DFT results

We ran SevenNet-0 (machine-learned potential) on S5 Te2 Zn7 (Cm, no. 8) and found that its isotropic shear modulus μ (Hill approximation) is 21.31 GPa, its Hill Young's modulus E_H is 57.15 GPa and its Hill-averaged Poisson ratio is 0.341.